With GGA-PBE, we obtain for the (11-20) facet of InBP2 [R3m, rhombohedral] (3.7 Å slab) a surface formation energy of 0.1 J m⁻².
Calculations on a freestanding sheet of MoPBr [P63mc, hexagonal] (2L) with r2SCAN+D3(BJ)-ATM yield an energy of cleavage of 0.8 J m⁻².
With DFT-LDA, we obtain for a freestanding sheet of TaInPI [P3m1, trigonal] (1L) a density of states N(E) averaged over approximately E_F ± 0.2 eV of 0.599 states/eV per atom.
Calculations on Ni2InSb [Pmn21, orthorhombic] with PET-OMat-S (machine-learned potential) (remark: doubtful: it relaxed to a cell whose proportions differ from the given one's by over 8%) yield a lowest Γ-point phonon frequency excluding acoustic modes (imaginary reported as negative) of 77.01 cm^-1.
Calculations on a (11-20)-oriented slab of YGa2 (roughly 8 Å in thickness, outermost Ga sites occupied by Si) with GGA-PBE yield a mean nearest-neighbour distance of 2.679 angstrom, a separation of the outermost nuclei along the surface normal of 6.472 angstrom and a distance from a substituted site to the nearest host atom in the film of 2.455 angstrom.
With GGA-PBE, we obtain for MgCNi3 [Pm-3m] (remark: doubtful) a density of states N(E) averaged over approximately E_F ± 0.4 eV of 0.673 states/eV per atom.
With PET-OMat-S (machine-learned potential), we obtain for a neutral sulfur vacancy defect (site 2 of 3) in ordered CuS0.5Se0.5 [P3m1, trigonal] (pure-element reservoirs, 36-atom supercell) an E_form of 1.2 eV.
With GGA-PBEsol, we obtain for tin incorporated on the arsenic sublattice (next to 3 Ga and 1 In) in In2GaSbAs2 [P3m1, trigonal] (1 of 8 replaced) a density of states N(E) averaged over approximately E_F ± 0.4 eV of 0.149 states/eV per atom.